Simulation summary

formula	space group	case	method	remark	result
Cr₂TaMoC₄	Pmm2, no. 25	-	HSE06	-	density of states within about 0.2 eV of the Fermi level 0.296 states/eV per atom
B2 RhGa	-	-	WC	-	density of states within about 0.2 eV of the Fermi level 0.425 states/eV per atom; mean Fermi velocity 4.673 10⁵ m/s
Mo4NbN4	I4/m	-	HSE06	-	density of states within about 0.2 eV of the Fermi level 0.210 states/eV per atom
Ni₂S	Cmcm, no. 63	-	vdW-DF2	-	density of states within about 0.2 eV of the Fermi level 1.136 states/eV per atom
Pd₃NiCu₂	P4/mmm, no. 123	-	LDA	-	density of states within about 0.2 eV of the Fermi level 0.949 states/eV per atom; spin polarisation near the Fermi level -51.36 %; largest spin moment on one atom 0.809 μB
Ta3Ni4	I4/mmm	-	PBEsol	-	density of states within about 0.2 eV of the Fermi level 0.514 states/eV per atom
PtZrSe3Te	Pm	-1.5% uniaxial strain along [001]	LDA	-	density of states within about 0.2 eV of the Fermi level 0.192 states/eV per atom
TaAsTe	P4/nmm, no. 129	with the lattice vectors of TaAsSe	WC	-	density of states within about 0.2 eV of the Fermi level 0.775 states/eV per atom
D023 Pd₃In	-	ε_biax = +1% in the (001) plane, all other strains zero	PBEsol	doubtful: the average over energy may be far from the value at the Fermi level itself, and can even change the other way	density of states within about 0.2 eV of the Fermi level 0.503 states/eV per atom
Ta₃Hg	Pm3̄n, no. 223	-	HSE06	doubtful	density of states within about 0.2 eV of the Fermi level 1.123 states/eV per atom
YIrAl	P-62m	on the lattice of UIrAl	LDA	-	density of states within about 0.2 eV of the Fermi level 0.744 states/eV per atom
Ca₂MgPt₄Ge₃	P4̄m2, no. 115	ε_biax = -3% in the (110) plane, all other strains zero	r2SCAN	-	density of states within about 0.2 eV of the Fermi level 0.492 states/eV per atom; energy relative to the unstrained cell 27.76 meV/atom; mean in-plane stress, positive in tension -8.472 GPa
Ti₂Al₂C₃	C2/m, no. 12	+6.75% [001]/[010] shear strain	MS-PBEl	-	density of states within about 0.2 eV of the Fermi level 0.324 states/eV per atom
Zr2Al3Ni	R-3m	on the lattice of Zr2Fe3Ni	BEEF-vdW	-	density of states within about 0.2 eV of the Fermi level 0.930 states/eV per atom
Nb₂Co	P3̄m1, no. 164	-	WC	-	density of states within about 0.2 eV of the Fermi level 0.877 states/eV per atom; spin polarisation near the Fermi level 33.78 %; largest spin moment on one atom 0.987 μB; magnetocrystalline anisotropy (positive for an easy axis) 0.021 meV/atom; magnetocrystalline anisotropy per volume (positive for an easy axis) 0.227 MJ/m³; orbital moment of the most magnetic element 0.058 μB
FeMn₅	P4/mmm, no. 123	with the lattice vectors of FeNi₅	r2SCAN	doubtful: the cells may be in different spin or electronic states, so their differences needn't come from the stated change	density of states within about 0.2 eV of the Fermi level 1.043 states/eV per atom; spin polarisation near the Fermi level 27.15 %; largest spin moment on one atom 2.803 μB